Simulation summary

C6H18SSi2 [C2/c], under 6 GPa by DSH -> calculated VBM–CBM gap 7.8 eV